At the PET-OMat-S (machine-learned potential) level, the neutral carbon vacancy (site 2 of 3) in CGeSi2 [Pm] (24-atom supercell, elemental reference states) shows an E_f of 0.3 eV.
According to GGA-PBE, the (0 0 1) BiGaO3 surface [C2/m] (film thickness 6.9 Å) has a surface energy of 0.3 J m-2.
According to GW (G₀W₀@PBE), MoS5Se3W3 [Pm] has a theoretical E_gap of 1.3 eV.
According to GGA-PBE, CdGeTe4Tl2 [I-42m] has a theoretical widest DOS gap near the Fermi level E_F of 0.455 eV and a theoretical E_gap (HOMO-LUMO) of 0.455 eV.
At the GGA-PBE level, the (0 1 0) ordered NiGe0.5Si0.5 surface [Pmn2_1] (film thickness 16.2 Å) shows a near-Fermi-level density of states (DOS, window half-width ≈ 0.2 eV) of 0.446 states/eV per atom.
At the GGA-PBEsol level, Au2Cs5Ge8Rb [Pm] shows a volume of 35 A^3/atom.
At the GGA-PBE level, B2Ga2P3Sb [Fmm2] shows an avg. distance from Sb to its 4 NNs of 2.438 Å.
At the DFT-LDA level, the neutral molybdenum vacancy in MoSeTe [P6_3mc] (24 atoms per supercell) (remark: doubtful) shows a total magnetization of the cell of 0.314 μB and a largest local spin magnetic moment μ_spin of 0.066 μB.
According to r²SCAN+D3(BJ)-ATM, a 2D sheet of O4Sn3Zn [I4mm] (2 monolayers) has a theoretical E_gap of 1.7 eV.
At the r²SCAN level, the (0 0 1) CN2Ti3 surface [Immm] (film thickness 4.5 Å) shows a WF of 3.0 eV.
At the PBE+D3 level, the (1 1 1) L12 Al3Li surface (film thickness 7.0 Å) shows a theoretical E_gap of 0.0 eV.
As measured, O2Sn (P42/mnm) has an electron affinity of 4.3 eV. According to DFT-LDA, the (1 0 0) anatase-type O2Sn surface (film thickness 4.0 Å) has an electron affinity χ of 5.8 eV.
At the PW91 level, the (1 0 0) Mn2SnTi surface [Ama2] (film thickness 8.8 Å) (remark: doubtful) shows a WF of 3.9 eV.
At the GGA-PBEsol level, a neutral native aluminum interstitial in ordered AlP0.75As0.25 [R3m] (48 atoms per supercell) shows a largest atomic shift in the host crystal of 0.190 Å.
According to PBE+D3(BJ), a 2D sheet of S4SnTi [P2/m] (1-layer slab) (remark: doubtful: the gap is so narrow that the bands may be crossed or inverted) has a theoretical direct band gap of 0.719 eV.
According to GGA-PBE, neutral antisite carbon on the silicon sublattice in C2SiZr [Pmc2_1] (32 atoms per supercell) has an average nearest-neighbor outward relaxation at the defect site of 0.247 Å and a largest atomic shift in the host crystal of 0.618 Å.
According to revPBE, a neutral In vacancy (next to 6 As and 2 In) in In5GaAs6 [Amm2] (24-atom cell, from the pure elements) (remark: doubtful: it includes the strain energy of another functional's geometry) has an E_f of 0.3 eV.
According to PET-MAD-S 1.6 (machine-learned potential), ordered Ge0.125Si0.875 [Pmm2] has a volume of 20 A^3/atom.
According to GGA-PBEsol, the (100) surface of MgCuO2 [Pmn21] (5.0 Å film) has a magnetic moment of 0.2 μ_B/atom.
According to GFN1-xTB (tight binding), ordered PbTe0.75Se0.25 [Pm-3m] has a compression modulus of 95 GPa.
According to DFT-LDA, the (1 0 0) CdO3Si surface [C2/m] (film thickness 13.5 Å) (remark: doubtful: it includes the strain energy of another functional's geometry) has a surface energy of 0.4 J m-2.
According to PBE+D3(BJ), a sheet of NbSnS2Se2 [Cm] (2 layers) has a cleavage energy of 0.5 J m-2.
According to HSE, a thin (001)-oriented layer of PbS (thickness ≈ 15 Å) has a theoretical direct band gap of 1.114 eV.
According to GGA-PBE, the (1 0 0) ordered Sn0.5Ge0.5O2 surface [Cmmm] (film thickness 9.8 Å) has a theoretical direct band gap of 0.539 eV.
At the PBE+D3(BJ) level, Al2NP [R3m] shows a Voigt–Reuss–Hill shear modulus of 50.21 GPa, a polycrystalline Young's modulus (Hill) of 131.7 GPa, a C11 of 178.1 GPa, a C12 of 83.19 GPa and a C13 of 63.35 GPa.
According to GGA-PBEsol, the (0001) surface of TiOF [R-3m] (11.5 Å film) has a surface energy of 0.2 J m-2.
At the r²SCAN+SOC level, the (1 0 0) HgMg3O6Zn2 surface [C2] (film thickness 4.9 Å) (remark: doubtful: it includes the strain energy of another functional's geometry) shows a surface energy of 1.3 J m-2.
At the AM05 level, Zn substituting for Co in P2-NaCoO2 [P63/mmc] (1 in 8) (remark: doubtful) shows a total magnetization of the cell of 1 μB.
At the rigid-ion Morse (force field) level, Ba2GeO6Si [P2_1] shows a volume of 17 A^3/atom.
At the GGA-PBEsol level, a 2D sheet of S4SnTa shows a cell length a of 3.484 Å, a b-axis length of 6.444 Å, a mean NN distance of 2.480 Å, a thickness t measured between outermost atomic centres of 2.883 Å and an avg. distance from Ta to its 6 NNs of 2.466 Å.
According to GGA-PBEsol, the (0001) Ga3NO3 surface [P6_3/m] (film thickness 6.2 Å) has a surface energy of 1.1 J m-2.
According to GGA-PBEsol, Cl substituting for O in a sheet of MgTiO3 (1 in 18) (remark: doubtful) has an electron affinity χ of 2.1 eV.